## TiVAs(100) surface in P4/nmm, #129, slab thickness = 10.6 Å
MS0 results
DOS near E_F (about ±0.2 eV): 0.599 states/eV per atom

## ZrPd3 in I4/mmm, #139
DFT (PBEsol) results
DOS near E_F (about ±0.2 eV): 0.383 states/eV per atom
Fermi-surface average of v_F: 4.774 10⁵ m/s

## BaAg2GaGe in P4/nmm, (100) surface, 9.1 Å film
HSEsol results
DOS near E_F (about ±0.2 eV): 0.496 states/eV per atom

## Ir2Rh(10-10) surface in P-3m1, #164, slab thickness = 9.3 Å
HISS results
DOS near E_F (about ±0.2 eV): 0.838 states/eV per atom